DFT results

4H-SiC (space group P63mc), interstitial K by HSE06 => shortest K–C separation, defect charge +1 2.18 Å